Calculated properties

Si dangling bond back-bonded to three C atoms near the interface of SiO2 on the polar (0001) and (000-1) faces of 4H-SiC, 0.8 Å into the 4H-SiC from interface 1, the Si face, (0001), of 4H-SiC against SiO2, total charge 0, reaction: Si• + H2S → Si-SH + H
functional: HSE06 hybrid DFT
remark: one path at one site in one model; not checked against measurements
relative energy of the initial state (zero: separated neutral dangling bond and H2S gas molecule): 0.85 eV
energy of the final state with respect to the neutral dangling bond plus free H2S: 2.44 eV

Si₂Ge≡Ge• centre near the SiO2/relaxed Si0.5Ge0.5(001) interface, 0.9 Å into the Si0.5Ge0.5 from interface 1, total charge 0, reaction: Ge• + H2S → Ge-SH + H
functional: HISS
remark: one path at one site in one model; the released atom ends up bonded, not free; not checked against measurements
relative energy of the initial state (zero: separated neutral dangling bond and H2S gas molecule): 0.46 eV
energy of the final state with respect to the neutral dangling bond plus free H2S: 0.85 eV